DFT results

Task: estimate the binary-encounter-Bethe (BEB) theory on Hartree-Fock orbitals with an ωB97M-V threshold result for gaseous Si(nPr)(OMe)3 (name: trimethoxy(propyl)silane) (remark: not checked against measurements).
Answer: total electron-impact ionization cross section at 70 eV 22.7 Å², total electron-impact ionization cross section at 100 eV 22.6 Å², total electron-impact ionization cross section at 200 eV 18.5 Å², total electron-impact ionization cross section at 500 eV 11.1 Å² and total electron-impact ionization cross section at 1000 eV 6.75 Å²